Computed values

r2SCAN+rVV10 predicts that the thallium copper bromide Tl4Cu3Br10 (I4/mmm, tetragonal) has a minimum copper–bromine bond distance d_min of 2.51 Å and a minimum thallium–bromine bond distance d_min of 3.22 Å. r²SCAN predicts that the yttrium cobalt silicide Y5Co2Si (I4/mcm, tetragonal) has a nearest-neighbour Co–Co distance of 2.24 Å, a minimum yttrium–cobalt bond distance d_min of 2.87 Å and a minimum yttrium–silicon bond distance d_min of 3.13 Å. r²SCAN gives ordered Hf1.5Zr0.5CSe (P3m1, trigonal) a minimum hafnium–carbon bond distance d_min of 2.29 Å, a minimum zirconium–carbon bond distance d_min of 2.35 Å and a minimum hafnium–selenium bond distance d_min of 2.76 Å. r²SCAN gives the V-Ni-Pt compound V5Ni4Pt (P4/mmm, tetragonal) a minimum vanadium–nickel bond distance d_min of 2.56 Å and a nearest-neighbour Pt–Pt distance of 2.58 Å. r²SCAN gives the lanthanum rhodium silicide La3Rh4Si4 (I-43m, cubic) a minimum rhodium–silicon bond distance d_min of 2.33 Å and a minimum lanthanum–silicon bond distance d_min of 3.09 Å. r²SCAN predicts that GaPO2S2 (P1, triclinic) has a minimum phosphorus–oxygen bond distance d_min of 1.53 Å, a minimum gallium–oxygen bond distance d_min of 1.85 Å and a minimum phosphorus–sulfur bond distance d_min of 2.03 Å. r²SCAN predicts that the silver copper platinum fluoride AgCuPtF6 (P42nm, tetragonal) has a minimum platinum–fluorine bond distance d_min of 2.00 Å, a minimum copper–fluorine bond distance d_min of 2.08 Å and a minimum silver–fluorine bond distance d_min of 2.30 Å. r²SCAN gives the strontium palladium gold arsenide Sr2PdAu3As4 (P-4m2, tetragonal) a minimum gold–arsenic bond distance d_min of 2.53 Å, a minimum palladium–arsenic bond distance d_min of 2.63 Å and a minimum strontium–palladium bond distance d_min of 3.44 Å. r²SCAN predicts that BaCaAu (P21/c) has a minimum calcium–gold bond distance d_min of 2.96 Å and a minimum barium–gold bond distance d_min of 3.33 Å. r²SCAN predicts that La8Co2Pt3 (C2/m) has a minimum lanthanum–cobalt bond distance d_min of 2.60 Å and a minimum lanthanum–platinum bond distance d_min of 2.92 Å. r²SCAN gives the strontium copper gold arsenide Sr2Cu3AuAs4 (P-4m2, tetragonal) a minimum copper–arsenic bond distance d_min of 2.43 Å, a minimum gold–arsenic bond distance d_min of 2.62 Å and a minimum strontium–arsenic bond distance d_min of 3.29 Å. r²SCAN gives the La-Cu-Al compound LaCu2Al3 (Cmcm, orthorhombic) a minimum copper–aluminum bond distance d_min of 2.45 Å and a minimum lanthanum–aluminum bond distance d_min of 3.25 Å. r2SCAN+rVV10 predicts that C8H24AuIP2 (Cmcm, orthorhombic) has a minimum carbon–hydrogen bond distance d_min of 1.09 Å, a minimum carbon–phosphorus bond distance d_min of 1.80 Å, a minimum gold–carbon bond distance d_min of 2.10 Å and a minimum hydrogen–iodine bond distance d_min of 2.91 Å. r²SCAN gives the sodium palladium tin oxide NaPdSnO4 (Imma, orthorhombic) a minimum palladium–oxygen bond distance d_min of 2.06 Å, a minimum tin–oxygen bond distance d_min of 2.07 Å and a minimum sodium–oxygen bond distance d_min of 2.19 Å. r²SCAN gives the lanthanum silver gold carbide La6Ag2AuC (P21/c, monoclinic) a minimum lanthanum–carbon bond distance d_min of 2.60 Å, a minimum lanthanum–gold bond distance d_min of 3.02 Å and a minimum lanthanum–silver bond distance d_min of 3.18 Å. r²SCAN gives the gadolinium palladium antimonide GdPdSb (P63mc, hexagonal) a minimum palladium–antimony bond distance d_min of 2.76 Å and a minimum gadolinium–palladium bond distance d_min of 2.95 Å. r2SCAN+U+rVV10 predicts that CoPtCl6 (C2/c) has a minimum platinum–chlorine bond distance d_min of 2.33 Å and a minimum cobalt–chlorine bond distance d_min of 2.44 Å. r²SCAN gives Ca2Rh4ZnAs3 (P-4m2) a minimum rhodium–arsenic bond distance d_min of 2.37 Å, a minimum rhodium–zinc bond distance d_min of 2.47 Å and a minimum calcium–rhodium bond distance d_min of 3.16 Å. r²SCAN gives the zirconium cobalt aluminum germanide Zr3CoAl3Ge2 (P-62m, hexagonal) a minimum cobalt–aluminum bond distance d_min of 2.50 Å, a minimum zirconium–cobalt bond distance d_min of 2.62 Å and a minimum aluminum–germanium bond distance d_min of 2.64 Å. r²SCAN predicts that Sc2TiRu3 (P4/mmm) has a minimum titanium–ruthenium bond distance d_min of 2.66 Å and a minimum scandium–ruthenium bond distance d_min of 2.74 Å. r2SCAN+U gives the silver copper chromium fluoride AgCuCrF6 (C2/c, monoclinic) a minimum chromium–fluorine bond distance d_min of 1.88 Å, a minimum copper–fluorine bond distance d_min of 1.94 Å and a minimum silver–fluorine bond distance d_min of 2.35 Å. r²SCAN predicts that the barium nickel germanide BaNi2Ge2 (Cmcm, orthorhombic) has a minimum nickel–germanium bond distance d_min of 2.31 Å and a minimum barium–germanium bond distance d_min of 3.34 Å. r2SCAN+rVV10 gives PbCN2 (Pnma) a minimum carbon–nitrogen bond distance d_min of 1.21 Å and a minimum lead–nitrogen bond distance d_min of 2.35 Å. r²SCAN gives CoRu3Al4 (I4/mmm) a minimum cobalt–aluminum bond distance d_min of 2.54 Å and a minimum ruthenium–aluminum bond distance d_min of 2.54 Å.